Simulation summary

At the B3LYP-D4/C-PCM with no outer waters level, RuF(H2O)5⁺ (aq) (singlet with an octahedral ligand arrangement) shows a d(Ru–F) of 2.055 Å, a minimum Ru–O(H2O) bond distance of 2.139 Å and a max. ruthenium–water bond length r(Ru–Ow) of 2.174 Å.